A manganese-for-lanthanum substitution (MnLa) in hexagonal La2O3 (P-3m1, No. 164) (charge -1, spin 5/2, about C3v symmetry) was studied in DD-PBE0 on HSE06 geometries, where its total spin population on the La atoms equals 0.03 electrons, its total spin population on the Mn atoms equals 4.65 electrons and its total spin population on the O atoms equals 0.32 electrons.